Computed values

Task: estimate the r²SCAN result for an N dangling bond (back-bonded to two Si) near the nitrided SiO2/Si(001) interface (1.9 Å into the amorphous SiO2 from interface 2, total charge +1, reaction: N-H + H on an anion → bare N + H2) (remark: one path at one site in one model; only H's modes are counted; not checked against measurements).
Answer: zero-point correction to the forward barrier (with hydrogen) -0.360 eV, zero-point correction to the forward barrier (with deuterium) -0.255 eV, zero-point correction to the reverse barrier (with hydrogen) -0.060 eV, zero-point correction to the reverse barrier (with deuterium) -0.042 eV, zero-point correction to the reaction energy (with hydrogen) -0.301 eV and zero-point correction to the reaction energy (with deuterium) -0.213 eV